Simulation summary

HSE06 at r2SCAN's lattice gives interstitial H complexed with a K dopant on a Sn site (H_i–K_Sn) in α-tin(II) oxide in P4/nmm (charge 0, C1 but nearly Cs symmetry, local vibrational mode: the 3rd highest of 3, a bend or wag of H across its bond to O) (remark: the structure may be metastable in r2SCAN) a harmonic wavenumber of 797 cm-1.
r2SCAN meta-GGA predicts that ZnTe (F-43m) at 6.25% Cl occupancy of the Te site (1.1×10²¹ Cl atoms per cm³) (periodic array of neutral dopants, at the undoped r2SCAN+rVV10 lattice, no spin-orbit coupling) (remark: the same calculation in HSE06 missed its lab check) has a calculated change in the band gap (undoped host with as many electrons in jellium) of -0.015 eV.
PBE0-D3(BJ)//ωB97X-D3(BJ) predicts that the homogeneous gas reaction in which Sn(CH3)4 and SiH2Cl2 swap ligands to yield Sn(CH3)3Cl and SiH2ClCH3 (remark: not checked against measurements) has a reaction enthalpy at 298 K of -44.7 kJ/mol.
HSE06 hybrid DFT predicts that S on O's site next to Zr on Hf's site in monoclinic HfO2 in P21/c (charge -1, spin 1/2, on the O site with 3 Hf at a mean 2.08 Å, about C1 symmetry, nucleus: Zr with 6 O at 2.18 to 2.28 Å and 1 S at 2.40 Å, part of the defect and with the most spin) (remark: hardly checked against measurements for such a metal; much of the isotropic part may be the PAW potential's error; the isotropic part is numerically unsure by about 3 MHz; the orbital term is left out, and may be large; the isotropic part lacks core polarization) has an isotropic ⁹¹Zr hyperfine coupling a of 82.7 MHz.
r2SCAN on HSE06 geometries gives Ta on Hf's site next to Y on Hf's site in HfZrO4 in Pc (polar orthorhombic phase, Hf and Zr in alternate (001) planes, charge +1, spin 1/2, about C1 symmetry, nucleus: Hf with 7 O at 2.03 to 2.22 Å, 2.21 Å from the atom with the most spin) (remark: a lower, rearranged state exists; the isotropic part lacks core polarization) an isotropic ¹⁷⁷Hf hyperfine coupling a of -20.6 MHz and an axial ¹⁷⁷Hf hyperfine coupling b (A∥ = a + 2b) of -0.60 MHz.
RPBE//rev-vdW-DF2 predicts that the reaction EtCpH* → (EtCp)* + H* on Si-terminated NiSi2(111) precovered with 13.0 Si per nm² (1.15 nm² cell, EtCpH: 1-ethylcyclopentadiene) (remark: not checked against measurements; the surface itself rearranges; the layer rearranges into a higher form than its reference, and a lower one may exist) has a reaction energy (each species adsorbed separately) of 0.34 eV.
rev-vdW-DF2 predicts that the dissociation of adsorbed CoCl2 into adsorbed CoCl and Cl on the I-covered, Si-terminated CoSi2(111) surface (6.3 I nm⁻²) (1.12 nm² cell) (remark: this method missed its lab check on clean surfaces' barriers; the layer rearranges into a lower form than its reference; the layer has a lower arrangement that the search missed; the saddle has no imaginary mode on a rigid slab; counts from the reactant's rearranged layer; the top may be too high, as its layer is in a higher form than the reactant's) has an activation barrier from the adsorbed reactant of 0.90 eV.
RPBE//rev-vdW-DF2 gives CH3OH* dissociation to CH3O* + H* on CH2CHCHCH2/Ru(0001) with 2.0 CH2CHCHCH2 species/nm² (1.02 nm² cell) (remark: it binds differently on the clean surface) an energy of the transition state less that on the clean surface, both relative to the gas of 0.13 eV.
r2SCAN meta-GGA gives Y solute in Mo3Al in Pm-3n (rich limits set by the pure elements or spontaneous vacancies, ignoring other compounds) (remark: this method missed its lab check) an equilibrium activation energy of diffusion by Mo vacancies, from its most stable site (Mo-rich) of 6.31 eV and an equilibrium activation energy of diffusion by Mo vacancies, from its most stable site (Al-rich) of 5.97 eV.
CCSD(T)//ωB97X-D3(BJ) predicts that the gas-phase protolysis CrO2Cl2 + CH3OH → CrO2(CH3O)Cl + HCl (remark: the same calculation in ωB97M-V missed its lab check on transition metals' reaction enthalpies) has a reaction enthalpy at 298 K of -9.6 kJ/mol.
rev-vdW-DF2 predicts that the outward F diffusion step at the Ti5Si3(0001) surface terminated by Si and Ti (the most weakly bound atom of an adsorbed layer of 4.2 F atoms/nm² (2 per cell), with the others left on the surface, from its most stable site up to 2.15 Å deep to that on the surface) (remark: not checked against measurements; run without spin, though it may be magnetic; the saddle leads to a state with another adatom moved) has an overall barrier (without zero-point energy) of 0.90 eV, a zero-point correction to the barrier of 0 eV and a rate prefactor (300 °C) of 3.3e+12 s⁻¹.
LAK with a full core hole on r2SCAN geometries predicts that an O atom (neighbours Ga at 1.81 Å (which has 4 O), In at 2.06 Å (5 O), In at 2.11 Å (6 O); 2.13 Å from the defect) at an O vacancy (charge +2; the missing O was bonded to 1 In, 1 Ga and 1 Zn; nearest metals Ga at 2.4 Å, In at 2.5 Å, Zn at 2.6 Å, Ga at 2.8 Å and Zn at 3.3 Å) in low-density a-InGaZnO4 model with ρ = 5.24 g·cm⁻³ (1 eV broadening, energy scale calibrated to ZnO's measured peak) (remark: such values missed their lab check; a learned potential made the glass) has an onset of the O K-edge absorption (where the cross-section reaches 0.25 Mb) of 531.95 eV, a centroid of the O K-edge absorption (over 528 to 548 eV) of 538.59 eV, a peak energy of the O K-edge absorption (1st of 3 peaks) of 534.1 eV, a peak energy of the O K-edge absorption (2nd of 3 peaks) of 536.5 eV and a peak energy of the O K-edge absorption (3rd of 3 peaks) of 540.0 eV.
r2SCAN-D4/SMD//B3LYP-D4 gives the SiF3-NHSiH3 + NH4⁺/HF2⁻ reaction in water (Si–N cleavage, silicon nitride cluster model) (3 further explicit waters, etchant at 1 mol/L, its parts already together, associative path) (remark: this method missed its lab check; in ωB97M-V/SMD it lies below a neighboring minimum, so is no barrier from that side) a Gibbs energy of the third transition state relative to the separated reactants (Si-O forms, 25 °C) of -13.8 kJ/mol.
B3LYP-D4/C-PCM predicts that the third intermediate in the aqueous cleavage of the Si-N bond of SiF3-NHSi(OH)3 (a cluster model of silicon nitride) by water (3 further explicit waters, in pure water, associative path; at this point: adduct) has a Si-N distance (bond to the leaving group) of 2.007 Å, a Si-O distance (new bond) of 1.645 Å and an angle between the new bond and the bond to the leaving group of 92 degrees.
r2SCAN with a full core hole gives an O atom (neighbours In at 2.13 Å (which has 5 O), In at 2.14 Å (6 O), In at 2.26 Å (5 O)) in non-crystalline In2O3 (defect-free, quenched sample 5, 1 eV broadening, energy scale calibrated to ZnO's measured peak) (remark: not checked against measurements; a learned potential made the glass) a peak cross-section of the O K-edge absorption (1st of 3 peaks) of 0.89 Mb, a peak cross-section of the O K-edge absorption (2nd of 3 peaks) of 0.76 Mb and a peak cross-section of the O K-edge absorption (3rd of 3 peaks) of 0.39 Mb.
HSE06 hybrid DFT predicts that a W dopant on a Ti site (W_Ti) in rutile titanium(IV) oxide in P4_2/mnm (net spin 1 μB at charge +1 and 2 μB at charge 0) (remark: depends on the cell's size; such energies were too low in their lab check) has a vertical photoionization energy (electron release from charge 0) of 1.23 eV.
r2SCAN+rVV10 gives the reaction AlCl3(g) → AlCl2* + Cl* (dissociative adsorption; AlCl2 goes to the Ge rest atom and Cl to the Ge adatom) at an adatom and the nearest rest atom (bare Ge and bare Ge) on 2×2 adatom structure of clean Ge(111) (1.66 nm² cell) (remark: the saddle may be that of another motion) a zero-point correction to the activation barrier (from the adsorbed state) of 0.00 eV and a zero-point correction to the transition-state energy (relative to the separated reactants) of 0.02 eV.
transition-state theory on r2SCAN+rVV10 predicts that the etch step (*Si)SiCl3 → *SiCl + SiCl2(g) (SiCl2 leaving; once the site has reacted with 2 Cl2) on Cl-terminated Si0.5Ge0.5(100)-(2×1) with one Cl per dimer atom (at the Si that starts bonded to Cl at 2.05, Cl at 2.05, Cl at 2.06 and Si at 2.46 Å, whose 2.06 Å bond breaks, whose 2.46 Å bond breaks, 1.22 nm² cell) (remark: this method missed its lab check on barriers; includes the strain of a crowded layer; one random arrangement of the alloy; the products lie above the transition state) has a log10 of the rate constant of crossing the barrier in s⁻¹ (25 °C) of -0.7, a log10 of the rate constant of crossing the barrier in s⁻¹ (250 °C) of 5.3 and a log10 of the rate constant of crossing the barrier in s⁻¹ (600 °C) of 8.4.
rev-vdW-DF2//r2SCAN+rVV10 gives the reaction H2S(g) → S(surface) + H2(g) on initially bare Cu(100), after adsorbing 1.0 S per nm² (1.01 nm² cell) (remark: r2SCAN+rVV10 missed its lab check) a mean reaction energy (from zero up to this coverage) of -1.70 eV.
HISS gives C-on-Ga substitution near the SiO2/polar GaN interfaces (3.7 Å into the GaN from interface 1, the Ga face, (0001), of GaN against SiO2) (remark: one site in one model; the same calculation in HSE06 missed its lab check) a transition level above valence band of GaN (+2/+1) of 0.81 eV, a transition level above valence band of GaN (+1/0) of 3.05 eV and a transition level above valence band of GaN (0/-1) of 3.64 eV.
rev-vdW-DF2 gives AlI3 on Al/Ni-terminated NiAl(110) with preadsorbed Cp (3.7 nm⁻²) (1.64 nm² cell) (remark: an adsorbed state may be short-lived; it may split as it lands) a longest Al-I bond length within the adsorbate of 2.64 Å.
r2SCAN on r2SCAN+rVV10 geometries predicts that a C atom (in C3H9NOZr; bonded to 3 H and C) of the adsorbed product of the step (O)2Zr(NEtMe)2* + H2O → (O)2Zr(NEtMe)(OH)* + HNEtMe (earlier: Zr(NEtMe)4 binds at O-H and loses NEtMe as HNEtMe, then the grafted group loses NEtMe as HNEtMe to another O-H) on hydroxyl-covered monoclinic ZrO2(-111) with a bridging OH density of 4.5 × 10¹⁴ cm⁻² (coverage 0.75 per nm²) (remark: the product may have lower forms) has a Bader charge of C (ground state) of 0.00 e, a Bader charge of C (with the core hole, counting its charge) of -1.13 e and an adsorbate's gain of Bader electrons with the core hole (which overstates the charge transfer) of 0.14.
HISS predicts that N on O's site next to a vacancy of O in alpha-Al2O3 in R-3c (net spin 0 μB at charge +1 and 1 μB at charge 0) (remark: such values missed their lab check) has a vertical emission energy if radiative (electron capture at charge +1) of 3.03 eV, a vertical photoionization energy (electron release from charge 0) of 6.26 eV, a vertical emission energy if radiative (hole capture at charge 0) of 3.19 eV and a vertical photoionization energy (hole release from charge +1) of 6.42 eV.
r2SCAN meta-GGA predicts that a free-standing 1.05 nm thick (001) film of Ni2Si in Pnma (18 atomic layers, both faces Ni-terminated and cut 0.64 Å above the next Si layer, 300 K, current along [010]) (remark: not checked against measurements) has a ballistic conductance per width of 7.32 G₀/nm, a ballistic conductance per cross-sectional area of 0.539 ×10¹⁵ S/m², a ratio to the bulk's ballistic conductance per area of 0.829 and a ratio to the bulk's conductivity (at the same constant relaxation time) of 0.643.